Computed values

crystal	case	functional	remark	result
surface decomposition of SiBr2Cl* to SiBrCl* + Br* on the Si termination of NbSi2(10-12)	-	harmonic transition-state theory on rev-vdW-DF2	this method missed its lab check on barriers	log10 of the rate constant of the forward reaction in s⁻¹ at 200 °C 11.0; log10 of the rate constant of the forward reaction in s⁻¹ at 300 °C 11.3; log10 of the rate constant of the forward reaction in s⁻¹ at 400 °C 11.5; lg(k_rev/s⁻¹) at 300 °C, site-normalised, unit coverages 7.6
surface reaction Ta(CH3)2(NH2)Cl2* → Ta(CH3)(NH2)Cl2* + CH3* on the N termination of ε-phase TaN(10-11)	-	harmonic transition-state theory on RPBE//rev-vdW-DF2	-	log10 of the rate constant of the forward reaction in s⁻¹ at 200 °C 9.1; log10 of the rate constant of the forward reaction in s⁻¹ at 300 °C 9.8; log10 of the rate constant of the forward reaction in s⁻¹ at 400 °C 10.4; lg(k_rev/s⁻¹) at 300 °C, site-normalised, unit coverages 0.8
reaction MeCpH* → (MeCp)* + H* on Rh(211)	MeCpH: 1-methylcyclopentadiene	harmonic transition-state theory on rev-vdW-DF2	this method missed its lab check on barriers	log10 of the rate constant of the forward reaction in s⁻¹ at 200 °C 7.6; log10 of the rate constant of the forward reaction in s⁻¹ at 300 °C 8.5; log10 of the rate constant of the forward reaction in s⁻¹ at 400 °C 9.2; lg(k_rev/s⁻¹) at 300 °C, site-normalised, unit coverages 4.8; log10 of the reaction probability per incident gas molecule at 300 °C 0.0
dissociation of adsorbed CH3NH into CH3N* and H* on Si-terminated t-WSi2(112) (tetragonal)	-	harmonic transition-state theory on RPBE//rev-vdW-DF2	the surface itself rearranges	log10 of the rate constant of the forward reaction in s⁻¹ at 200 °C -6.6; log10 of the rate constant of the forward reaction in s⁻¹ at 300 °C -3.4; log10 of the rate constant of the forward reaction in s⁻¹ at 400 °C -1.1; lg(k_rev/s⁻¹) at 300 °C, site-normalised, unit coverages -1.0
conversion of surface-bound cyclo[C(C(CH)(CH3))CHCHC(CH3)(O)CHCH] to cyclo[C(C(CH)(CH3))CCHC(CH3)(O)CHCH] by O adatoms, with OH* as co-product, on Ru(10-11)	-	harmonic transition-state theory on rev-vdW-DF2	this method missed its lab check on barriers	log₁₀(k1/s⁻¹), forward step, per site with θ = 1 for each adsorbed reactant, T = 200 °C -2.0; log₁₀(k1/s⁻¹), forward step, per site with θ = 1 for each adsorbed reactant, T = 300 °C 0.6; log₁₀(k1/s⁻¹), forward step, per site with θ = 1 for each adsorbed reactant, T = 400 °C 2.4; lg(k_rev/s⁻¹) at 300 °C, site-normalised, unit coverages 1.4
MoCl(ads) + H(ads) → Mo(ads) + HCl(ads) on Si-terminated Mo5Si3(110)	-	harmonic transition-state theory on optB88-vdW//rev-vdW-DF2	the same calculation in rev-vdW-DF2 missed its lab check on barriers; the saddle is mainly another motion than the bond's breaking	log₁₀(k1/s⁻¹), forward step, per site with θ = 1 for each adsorbed reactant, T = 200 °C -12.8; log₁₀(k1/s⁻¹), forward step, per site with θ = 1 for each adsorbed reactant, T = 300 °C -8.1; log₁₀(k1/s⁻¹), forward step, per site with θ = 1 for each adsorbed reactant, T = 400 °C -4.7; lg(k_rev/s⁻¹) at 300 °C, site-normalised, unit coverages 12.8
reaction RuCl(CO)3* → Ru(CO)3* + Cl* on Ru/Si-terminated CsCl-type RuSi(110)	-	harmonic transition-state theory on rev-vdW-DF2	this method missed its lab check on barriers	log10 of the rate constant of the forward reaction in s⁻¹ at 200 °C 7.2; log10 of the rate constant of the forward reaction in s⁻¹ at 300 °C 8.3; log10 of the rate constant of the forward reaction in s⁻¹ at 400 °C 9.1; lg(k_rev/s⁻¹) at 300 °C, site-normalised, unit coverages 7.9
the reaction CHCHCCHCHO* + O* → CHCHCCHCO* + OH* on Cu(111)	-	harmonic transition-state theory on r²SCAN+rVV10//rev-vdW-DF2	the same calculation in rev-vdW-DF2 missed its lab check on barriers	log₁₀(k1/s⁻¹), forward step, per site with θ = 1 for each adsorbed reactant, T = 200 °C 1.7; log₁₀(k1/s⁻¹), forward step, per site with θ = 1 for each adsorbed reactant, T = 300 °C 3.7; log₁₀(k1/s⁻¹), forward step, per site with θ = 1 for each adsorbed reactant, T = 400 °C 5.2; lg(k_rev/s⁻¹) at 300 °C, site-normalised, unit coverages 1.7
reaction Rh(C2H4)2(Cp)* → Rh(C2H4)2* + (Cp)* on Si-terminated MnP-type RhSi(011) (axes b < a < c)	-	harmonic transition-state theory on rev-vdW-DF2	this method missed its lab check on barriers; DFT didn't follow the whole path; the saddle is mainly another motion than the bond's breaking	log10 of the rate constant of the forward reaction in s⁻¹ at 200 °C 7.3; log10 of the rate constant of the forward reaction in s⁻¹ at 300 °C 8.4; log10 of the rate constant of the forward reaction in s⁻¹ at 400 °C 9.2; lg(k_rev/s⁻¹) at 300 °C, site-normalised, unit coverages -6.9; log10 of the reaction probability per incident gas molecule at 300 °C -1.8
the reaction SiCl2CH2CHCH2* → SiClCH2CHCH2* + Cl* on Si-terminated IrSi(011) (axes b < a < c)	-	harmonic transition-state theory on RPBE//rev-vdW-DF2	no saddle was found on the path	log10 of the rate constant of the forward reaction in s⁻¹ at 200 °C 11.2; log10 of the rate constant of the forward reaction in s⁻¹ at 300 °C 11.6; log10 of the rate constant of the forward reaction in s⁻¹ at 400 °C 11.9; lg(k_rev/s⁻¹) at 300 °C, site-normalised, unit coverages 7.9
MoOI4(ads) → MoI4(ads) + O(ads) on hexagonal MoSi2(10-11) (Si termination)	-	harmonic transition-state theory on RPBE//rev-vdW-DF2	the saddle has no imaginary mode on a rigid slab; further bonds break past the saddle	log10 of the rate constant of the forward reaction in s⁻¹ at 200 °C 9.7; log10 of the rate constant of the forward reaction in s⁻¹ at 300 °C 10.2; log10 of the rate constant of the forward reaction in s⁻¹ at 400 °C 10.5; log10 of the reaction probability per incident gas molecule at 300 °C 0.0
the reaction Ti(C2H5)Br3* → Ti(C2H4)Br3* + H* on Al-terminated γ-TiAl(110)	-	harmonic transition-state theory on optB88-vdW//rev-vdW-DF2	the same calculation in rev-vdW-DF2 missed its lab check on barriers; further bonds break past the saddle	log10 of the rate constant of the forward reaction in s⁻¹ at 200 °C 3.9; log10 of the rate constant of the forward reaction in s⁻¹ at 300 °C 5.5; log10 of the rate constant of the forward reaction in s⁻¹ at 400 °C 6.7; lg(k_rev/s⁻¹) at 300 °C, site-normalised, unit coverages 5.5
reaction Ti(N(CH3)2)2Cl* + AlH3Cl* → TiH(N(CH3)2)2Cl* + AlH2Cl* on Al-terminated Al3Ti(110)	-	harmonic transition-state theory on rev-vdW-DF2	this method missed its lab check on barriers	log₁₀(k1/s⁻¹), forward step, per site with θ = 1 for each adsorbed reactant, T = 200 °C 8.2; log₁₀(k1/s⁻¹), forward step, per site with θ = 1 for each adsorbed reactant, T = 300 °C 9.0; log₁₀(k1/s⁻¹), forward step, per site with θ = 1 for each adsorbed reactant, T = 400 °C 9.5; lg(k_rev/s⁻¹) at 300 °C, site-normalised, unit coverages 7.3
breakdown of SiH(CH3)2 already adsorbed on iridium (111) into SiHCH3* and CH3*	-	harmonic transition-state theory on rev-vdW-DF2	this method missed its lab check on barriers; the path may rise further; only an estimate, as no saddle converged; a reactant or product has no intact minimum; further bonds break past the saddle	log10 of the rate constant of the forward reaction in s⁻¹ at 200 °C 10.9; log10 of the rate constant of the forward reaction in s⁻¹ at 300 °C 11.1; log10 of the rate constant of the forward reaction in s⁻¹ at 400 °C 11.2
elementary step H2* → 2 H* on CoSi(100) with mixed Co/Si termination	-	harmonic transition-state theory on r²SCAN+rVV10//rev-vdW-DF2	the same calculation in rev-vdW-DF2 missed its lab check on barriers; the slab's lower magnetic state isn't used	log10 of the rate constant of the forward reaction in s⁻¹ at 200 °C 9.6; log10 of the rate constant of the forward reaction in s⁻¹ at 300 °C 10.3; log10 of the rate constant of the forward reaction in s⁻¹ at 400 °C 10.7; lg(k_rev/s⁻¹) at 300 °C, site-normalised, unit coverages 12.5; log10 of the reaction probability per incident gas molecule at 300 °C 0.0
*CH3C → *CH2C + *H over Mo(321)	-	harmonic transition-state theory on rev-vdW-DF2	this method missed its lab check on barriers	log10 of the rate constant of the forward reaction in s⁻¹ at 200 °C 11.1; log10 of the rate constant of the forward reaction in s⁻¹ at 300 °C 11.5; log10 of the rate constant of the forward reaction in s⁻¹ at 400 °C 11.7; lg(k_rev/s⁻¹) at 300 °C, site-normalised, unit coverages 5.6
elementary step MoO2(NH)Cl2* → MoO2(HCl)NCl* on β-Mo2N(001) with Mo/N termination	-	harmonic transition-state theory on optB88-vdW//rev-vdW-DF2	the same calculation in rev-vdW-DF2 missed its lab check on barriers; no saddle was found on the path	log10 of the rate constant of the forward reaction in s⁻¹ at 200 °C 0.7; log10 of the rate constant of the forward reaction in s⁻¹ at 300 °C 3.0; log10 of the rate constant of the forward reaction in s⁻¹ at 400 °C 4.7
the reaction CH2CHCH* → CHCHCH* + H* on Si-terminated CoSi2(111)	-	harmonic transition-state theory on rev-vdW-DF2	this method missed its lab check on barriers	log10 of the rate constant of the forward reaction in s⁻¹ at 200 °C 8.8; log10 of the rate constant of the forward reaction in s⁻¹ at 300 °C 9.6; log10 of the rate constant of the forward reaction in s⁻¹ at 400 °C 10.1; lg(k_rev/s⁻¹) at 300 °C, site-normalised, unit coverages 9.0
reaction TiBr4* + SiCl3* → TiBr3* + SiBrCl3* on Si/Ti-terminated C54-TiSi2(131) (axes a < b < c)	-	harmonic transition-state theory on r²SCAN+rVV10//rev-vdW-DF2	the same calculation in rev-vdW-DF2 missed its lab check on barriers; close to its periodic image, so may depend on the cell's size; further bonds break past the saddle	log₁₀(k1/s⁻¹), forward step, per site with θ = 1 for each adsorbed reactant, T = 200 °C -3.2; log₁₀(k1/s⁻¹), forward step, per site with θ = 1 for each adsorbed reactant, T = 300 °C -0.4; log₁₀(k1/s⁻¹), forward step, per site with θ = 1 for each adsorbed reactant, T = 400 °C 1.5; lg(k_rev/s⁻¹) at 300 °C, site-normalised, unit coverages 12.8
Sc(C5H5)2Cl* + Al(CH3)2Cl* → Sc(C5H5)2* + Al(CH3)2Cl2* on Al3Sc(111) (Al/Sc-terminated)	-	harmonic transition-state theory on r²SCAN+rVV10//rev-vdW-DF2	the same calculation in rev-vdW-DF2 missed its lab check on barriers; the path may rise further; only an estimate, as no saddle converged; further bonds break past the saddle	log₁₀(k1/s⁻¹), forward step, per site with θ = 1 for each adsorbed reactant, T = 200 °C 8.2; log₁₀(k1/s⁻¹), forward step, per site with θ = 1 for each adsorbed reactant, T = 300 °C 9.0; log₁₀(k1/s⁻¹), forward step, per site with θ = 1 for each adsorbed reactant, T = 400 °C 9.5; lg(k_rev/s⁻¹) at 300 °C, site-normalised, unit coverages 12.3
the reaction SiH2Cl2* → SiH2Cl* + Cl* on Ni/Si-terminated NiSi(111) precovered with 1.9 acac per nm²	1.54 nm² cell, acac: acetylacetonate	harmonic transition-state theory on optB88-vdW//rev-vdW-DF2	the same calculation in rev-vdW-DF2 missed its lab check on clean surfaces' barriers	log10 of the rate constant of the forward reaction in s⁻¹ at 200 °C 10.8; log10 of the rate constant of the forward reaction in s⁻¹ at 300 °C 11.0; log10 of the rate constant of the forward reaction in s⁻¹ at 400 °C 11.2; lg(k_rev/s⁻¹) at 300 °C, site-normalised, unit coverages 1.9; base-10 logarithm of the reaction probability per incident gas molecule at 300 °C, if not blocked by the layer -1.5
the reaction CH3N(C)CH2CO* → CH3N(C)CH2* + CO* on Ni(111)	-	harmonic transition-state theory on RPBE//rev-vdW-DF2	-	log10 of the rate constant of the forward reaction in s⁻¹ at 200 °C 9.1; log10 of the rate constant of the forward reaction in s⁻¹ at 300 °C 10.0; log10 of the rate constant of the forward reaction in s⁻¹ at 400 °C 10.6; lg(k_rev/s⁻¹) at 300 °C, site-normalised, unit coverages 5.5
reaction Ti(N(CH3)2)2(NH)Cl* → Ti(N(CH3)2)2Cl* + NH* on N/Ti-terminated TiN(100)	-	harmonic transition-state theory on rev-vdW-DF2	this method missed its lab check on barriers	log10 of the rate constant of the forward reaction in s⁻¹ at 200 °C -14.7; log10 of the rate constant of the forward reaction in s⁻¹ at 300 °C -9.7; log10 of the rate constant of the forward reaction in s⁻¹ at 400 °C -6.2; lg(k_rev/s⁻¹) at 300 °C, site-normalised, unit coverages 7.2
the reaction CH2CHCHC* → CHCHCHC* + H* on W(110)	-	harmonic transition-state theory on r²SCAN+rVV10//rev-vdW-DF2	the same calculation in rev-vdW-DF2 missed its lab check on barriers	log10 of the rate constant of the forward reaction in s⁻¹ at 200 °C 11.4; log10 of the rate constant of the forward reaction in s⁻¹ at 300 °C 11.7; log10 of the rate constant of the forward reaction in s⁻¹ at 400 °C 12.0; lg(k_rev/s⁻¹) at 300 °C, site-normalised, unit coverages 2.7
surface decomposition of SiI2* to SiI* + I* on the Si termination of Mo3Si(110)	-	harmonic transition-state theory on RPBE//rev-vdW-DF2	no saddle, and the path may rise further	log10 of the rate constant of the forward reaction in s⁻¹ at 200 °C 11.8; log10 of the rate constant of the forward reaction in s⁻¹ at 300 °C 11.9; log10 of the rate constant of the forward reaction in s⁻¹ at 400 °C 12.0; lg(k_rev/s⁻¹) at 300 °C, site-normalised, unit coverages 9.5; log10 of the reaction probability per incident gas molecule at 300 °C 0.0
dissociation of surface-bound cyclo[C(CH2CH3)(SiCl)CHCHCHCH] into cyclo[C(CH2CH3)(Si)CHCHCHCH]* and Cl* on NiSi2(111) terminated by Si	-	harmonic transition-state theory on rev-vdW-DF2	this method missed its lab check on barriers	log10 of the rate constant of the forward reaction in s⁻¹ at 200 °C 4.1; log10 of the rate constant of the forward reaction in s⁻¹ at 300 °C 5.9; log10 of the rate constant of the forward reaction in s⁻¹ at 400 °C 7.1; lg(k_rev/s⁻¹) at 300 °C, site-normalised, unit coverages 5.0
reaction AlH(N(CH3)3)* → AlH* + N(CH3)3* on Al-terminated θ-CuAl2(001)	-	harmonic transition-state theory on RPBE//rev-vdW-DF2	-	log10 of the rate constant of the forward reaction in s⁻¹ at 200 °C 8.0; log10 of the rate constant of the forward reaction in s⁻¹ at 300 °C 9.0; log10 of the rate constant of the forward reaction in s⁻¹ at 400 °C 9.6; lg(k_rev/s⁻¹) at 300 °C, site-normalised, unit coverages 10.6
breakdown of CH3CCCCH3 already adsorbed on Al/Ni-terminated NiAl(110) into CH3CC* and CH3C*	-	harmonic transition-state theory on rev-vdW-DF2	this method missed its lab check on barriers	log10 of the rate constant of the forward reaction in s⁻¹ at 200 °C -0.2; log10 of the rate constant of the forward reaction in s⁻¹ at 300 °C 2.2; log10 of the rate constant of the forward reaction in s⁻¹ at 400 °C 3.9; lg(k_rev/s⁻¹) at 300 °C, site-normalised, unit coverages 3.7
Pt(CH2)(CH3)(CO)2* → Pt(CH3)(CO)2* + CH2* reaction on silicon-terminated PtSi(011) (axes b < a < c)	-	harmonic transition-state theory on RPBE//rev-vdW-DF2	-	log10 of the rate constant of the forward reaction in s⁻¹ at 200 °C 8.8; log10 of the rate constant of the forward reaction in s⁻¹ at 300 °C 9.6; log10 of the rate constant of the forward reaction in s⁻¹ at 400 °C 10.2; lg(k_rev/s⁻¹) at 300 °C, site-normalised, unit coverages 11.3